| Compound | Space group | Case | Theory | Remark | Result |
|---|---|---|---|---|---|
| CaIrO3 | Cmcm | neutral O vacancy (5-fold site), 30-atom cell | DFT-LDA | doubtful | net spin magnetisation per cell 0.001 Bohr magnetons; largest local magnetic moment (spin contribution) 0.001 Bohr magnetons |
| Ba2ZrSnO6 | P4/mmm, #123 | neutral vacant oxygen site (next to 2 Zr), supercell of 30 atoms | DFT (PBEsol) | doubtful: the moment doesn't fit the electron count, so bands are partly filled on this k-mesh | net spin magnetisation per cell 0.542 Bohr magnetons; largest local magnetic moment (spin contribution) 0.036 Bohr magnetons |
| low quartz (SiO2) | - | boron-on-silicon substitution, on 1 of 9 sublattice sites | DFT (PBEsol) | - | net spin magnetisation per cell 1 Bohr magnetons; largest local magnetic moment (spin contribution) 0.231 Bohr magnetons |
| NiFe | Cmmm, #65 | ruthenium-on-iron substitution (site 1 of 2), on 1 of 18 sublattice sites | DFT (PBE) | doubtful | net spin magnetisation per cell 57.64 Bohr magnetons |